Computed values

We ran r2SCANh on SnHfO4 [P2/c, No. 13] and found that its magnetization M is 0.00 μ_B/atom.

We ran DFT (r2SCAN) on HfTiSi4 [Amm2] and found that its V/N is 15.2 Å^3/atom.

We ran r2SCAN+U on NaMnAsO4 [Pnma] and found that its calculated minimum vertical gap between the valence and conduction bands is 2.79 eV.

We ran DFT (r2SCAN) on VInO4 [Cmcm, No. 63] and found that its BTE-calculated LTC along the a axis at 300 K using r2SCAN is 14.84 W/m·K, its component of the lattice thermal conductivity tensor along b at 300 K (DFT-r2SCAN, BTE) is 9.22 W/m·K, its lattice thermal conductivity along [001] at 300 K obtained by solving the BTE with r2SCAN force constants is 11.37 W/m·K, its mean free path above which phonons carry half of the heat at 300 K (Boltzmann transport, r²SCAN) is 79.5 nm, its direction-averaged phonon thermal conductivity of the isotopically pure crystal at 300 K from the Boltzmann transport equation with r2SCAN is 11.82 W/m·K and its four-phonon scattering fraction for heat-carrying modes at 300 K from the Boltzmann transport equation with r2SCAN is 7.0 %.

We ran DFT (r2SCAN) on Cd3PCl3 [Pm, No. 6] and found that its B_0 is 14 GPa.

We ran r2SCAN+rVV10 on rhombohedral AlLaO3 [R-3c, No. 167] and found that its magnetization M is 0.00 μ_B/atom.

When Ni3Fe2 [I4/mmm, No. 139] is calculated with r2SCAN, at 300 K with vibrations, the r2SCAN volume at 300 K including vibrational effects is 11.17 Å^3/atom.

When CdAlSbSe [R3m] (temperature: 600, bands: hse06, doping: 19) is calculated with Boltzmann transport at a constant relaxation time (r2SCAN's bands fitted to HSE06's, with spin-orbit coupling), the Seebeck coefficient at 600 K and a hole concentration of 10¹⁹ cm⁻³ in the constant relaxation time approximation is 283 μV K⁻¹, the conductivity mass of holes (p = 10¹⁹ cm⁻³, T = 600 K) is 0.38 mₑ, the complexity factor at 600 K under 10¹⁹ cm⁻³ hole doping is 1.3, the p-type power factor maximised over carrier concentration at 600 K for a 10 fs scattering time is 10.0 μW/(cm K²), the doping-optimized p-type power factor along the most favorable axis at 600 K for a 10 fs scattering time is 14.3 μW/(cm K²) and the best-to-worst-axis S²σ ratio at 600 K, at the hole concentration that maximizes the best-axis S²σ is 9.7.

We ran DFT (r2SCAN) on Cu2CaSi2 [I4/mmm, No. 139] and found that its magnetization M is 0.00 μ_B/atom.

When AlCa3N3 [P2_1/c, No. 14] is calculated with DFT (r2SCAN), the static ε_r is 17.6.

We ran DFT (r2SCAN) on a (111)-oriented surface of RbSH [P2_1/m, No. 11] and found that its surface formation energy is 0.16 J/m^2.

When Ag6TeO8 [P-1, No. 2] is calculated with r2SCANh, the V/N is 15.1 Å^3/atom.